We ran r2SCAN on orthorhombic InKSb4 (Fdd2) and found that its density is 5.11 g/cm³, its energy above competing phases is 77 meV/atom and its cohesive energy is 2.48 eV/atom.
When monoclinic AlCuTeSe (Cc) is calculated with r2SCAN+rVV10, the density is 5.12 g/cm³, the energy above competing phases is 15 meV/atom and the cohesive energy is 3.81 eV/atom.
When tetragonal Pd5BH4 (I4) is calculated with r2SCAN, the density is 9.72 g/cm³, the energy above competing phases is 67 meV/atom, the cohesive energy is 3.69 eV/atom and the states at Fermi level is 0.20 per eV per atom.
When CaZnF4 (I41/a) is calculated with r2SCAN, the density is 3.97 g/cm³, the energy above competing phases is 13 meV/atom and the cohesive energy is 4.58 eV/atom.
We ran r2SCAN on MgZn2O3 (Imm2) and found that its density is 4.76 g/cm³, its energy above competing phases is 47 meV/atom and its cohesive energy is 4.23 eV/atom.
We ran r2SCAN on ThIrSb (Pnma) and found that its density is 13.22 g/cm³, its energy above competing phases is 67 meV/atom, its cohesive energy is 6.19 eV/atom and its states at Fermi level is 0.15 per eV per atom.
In experiments on MoTe2 (P63/mmc), the cohesive energy is 4.05 eV per atom (heats of formation). In experiments on MoTe2 (hexagonal, P63/mmc), the density is 7.7 g/cm³ (298 K). When rhombohedral MoTe2 (R-3m) is calculated with r2SCAN+rVV10, the density is 7.48 g/cm³, the energy above competing phases is 6 meV/atom and the cohesive energy is 3.97 eV/atom.
When TaTe2 (C2/m) is measured, the density is 9.4 g/cm³ (monoclinic, 298 K). When 1T'-TaTe2 (C2/m) is calculated with r2SCAN+rVV10, the density is 9.04 g/cm³, the energy above competing phases is -41 meV/atom, the cohesive energy is 4.88 eV/atom and the states at Fermi level is 0.34 per eV per atom.
We ran r2SCAN+rVV10 on orthorhombic SiC2 (Pbam) and found that its density is 2.98 g/cm³, its energy above competing phases is 203 meV/atom, its cohesive energy is 6.76 eV/atom and its states at Fermi level is 0.04 per eV per atom.
In experiments on Cu2SiTe3 (cubic or tetragonal), the density is 5.47 g/cm³ (300 K). When monoclinic Cu2SiTe3 (Cc) is calculated with r2SCAN+rVV10, the density is 5.82 g/cm³, the energy above competing phases is 21 meV/atom and the cohesive energy is 3.52 eV/atom.
In experiments on GaSb (zinc blende, F-43m), the cohesive energy is 580 kJ/mol, or 3.01 eV per atom. In experiments on GaSb (zincblende, F-43m), the density is 5610 kg/m³ (298 K). When orthorhombic GaSb (Pbam) is calculated with r2SCAN+rVV10, the density is 5.47 g/cm³, the energy above competing phases is 54 meV/atom and the cohesive energy is 3.07 eV/atom.
We ran r2SCAN on monoclinic Ti2AlLiN4 (P2/m) and found that its density is 4.28 g/cm³, its energy above competing phases is 139 meV/atom and its cohesive energy is 5.69 eV/atom.
When trigonal Al2GaC (P3m1) is calculated with r2SCAN, the density is 3.74 g/cm³, the energy above competing phases is 184 meV/atom, the cohesive energy is 4.35 eV/atom and the states at Fermi level is 0.31 per eV per atom.
We ran r2SCAN+rVV10 on Sc3Au3Sb4 (I-43d) and found that its density is 9.13 g/cm³, its energy above competing phases is 42 meV/atom and its cohesive energy is 4.21 eV/atom.
When hexagonal MnCr2C3 (P-62m) (non-spin-polarized) is calculated with r2SCAN, the density is 6.72 g/cm³, the cohesive energy is 5.38 eV/atom and the states at Fermi level is 0.496 per eV per atom.
We ran r2SCAN on orthorhombic Cd3Ag (Pmmn) and found that its density is 9.32 g/cm³, its energy above competing phases is -9 meV/atom, its cohesive energy is 1.57 eV/atom and its states at Fermi level is 0.25 per eV per atom.